{"formula": "Ti2N2S", "sg": "#164", "xc": "MACE-MPA-0 (machine-learned potential)", "formation energy [eV per atom]": -1.4}